Ag2Sb2O7 (C2/m, monoclinic) by DFT-PBEsol -> lowest zone-center optical phonon frequency (negative if imaginary) 65.88 1/cm
LiGaGeSeS3 (P1, triclinic) by r2SCANh -> calculated smallest direct gap 3.721 eV